Computed values

When EuPd$_2$Al (Pnma) is calculated with DFT-r2SCAN, the enthalpy of formation is -0.80 eV atom⁻¹. We ran DFT-HSE06 on Ba2Ag2HfSe5 (C2/m) and found that its calculated energy band gap is 0.90 eV. When the (221) B2 ZrZn surface is calculated with DFT-r2SCAN, the γ$_{surf}$ is 1.97 J/m². We ran DFT-r2SCAN on the (10$\bar{1}$0) Ti$_4$SiN$_3$ surface (P6$_3$/mmc) and found that its non-dissociative H$_2$ adsorption energy with the r2SCAN functional is -0.33 eV.